[DFT (PBEsol)] CuZnAs (copper zinc arsenide) in F-43m, (110) surface, 6.1 Å slab: N(E) within ~0.2 eV of EF = 0.323 states/eV per atom
[r2SCAN meta-GGA] Zn4Sn4PNAs6 in P1: computed Eg = 0.0 eV
[DFT-LDA] MgNi2Sb (magnesium nickel antimonide) in Fm-3m, (110) surface, 4.3 Å slab: vacuum work function = 3.8 eV
[TASK] Ba2Se3 in P-1, (010) surface, 9.8 Å film: conduction band minimum below the vacuum level = 1.0 eV
[r2SCAN meta-GGA] Pd2Sn intermetallic in P-62m, lead substitutional on tin (11-fold site), with 16.7% lead: a-axis lattice constant = 7.417 Å, unit cell dimension c = 3.253 Å, avg. dopant–NN distance (11 neighbors) = 2.908 Å, change in average atomic volume = 1.370 %
[EAM (force field)] ordered Ta2W0.5Mo2.5 (110) surface in P4/mmm, 9.0 Å slab: surface energy = 2.2 J/m²
[PET-OMAD-S (machine-learned potential)] Cu3SbTe3Se in Cm: G_VRH = 17.20 GPa, aggregate Young's modulus Y (VRH) = 46.96 GPa, largest normal-mode wavenumber at the simulation cell's Brillouin-zone center = 210.4 cm^-1, energy of mixing ΔE_mix (reference states: Cu3SbSe4 and Cu3SbTe4, both in space group I-42m) = 2.366 meV per atom, Voigt-Reuss-Hill Poisson ratio ν_VRH = 0.365, polycrystalline longitudinal sound velocity = 3.618 km s⁻¹
[HSE06 hybrid DFT] ZrTa8Nb2 in C2/m, (001) surface, 7.1 Å film: vacuum work function = 3.8 eV